monoclinic Co<sub>7</sub>Ir<sub>4</sub>MnW<sub>4</sub> (Cm), two widely spaced dopants by r²SCAN -> average DOS within approximately ±0.4 eV of the Fermi level 0.593 states/eV per atom, degree of spin polarisation around E<sub>F</sub> -3.45 %, total magnetic moment per cell 18.09 μB, largest local spin magnetic moment μ<sub>spin</sub> 3.191 μB, pair interaction energy (negative = attractive) 0.007 eV
trigonal NbTe<sub>4</sub>Zr (P-3m1), Cr<sub>Nb</sub>, 1 of 4 replaced by BEEF-vdW (remark: doubtful: it includes the strain energy of another functional's geometry) -> ΔE<sub>sub</sub> 0.6 eV
H4Hg2N2BrCl (Pmm2) by rev-vdW-DF2 -> mean atomic volume 16 A^3/atom
FeTaZr<sub>2</sub>, film, in (110) orientation,, ~9 Å thick, outermost Fe replaced by Mn by r²SCAN -> work function 4.0 eV